Calculations on TaNbN2 [Pmm2] (10 GPa) with LDA yield a maximum distance from N to its first-shell neighbors of 2.202 Å and a volume change of -2.560 %.
With PBE, we obtain for RuCo5 [P2/m] (uniaxially strained by -1% along [010]) a calculated band gap of 0.00 eV.
With PBEsol, we obtain for CaZrSi2 [Amm2] (+2% (001) biaxial strain, out-of-plane dimension fixed) a nearest-neighbor distance averaged over all atoms of 2.655 Å, a shortest Zr–neighbor distance in the first coordination shell of 2.857 Å and a maximum distance from Zr to its first-shell neighbors of 3.045 Å.
With LDA, we obtain for SnSi3O8 [P2/m] a calculated band gap of 2.98 eV.